Simulation summary

Task: estimate the DFT (LDA) result for Mn_Ni in triclinic cobalt nickel silicide Co3Ni2Si10 in #2 (1/4 substitution) (remark: doubtful).
Answer: substitution energy 1.21 eV